Calculated properties

Task: estimate the DFT (r2SCAN) result for V14OsSb (space group Pm-3m).
Answer: net moment 0.00 μB/atom

Q: What does DFT (r2SCAN) give for ZrTiN (space group Pmn21)?
A: The net moment is 0.00 μB/atom.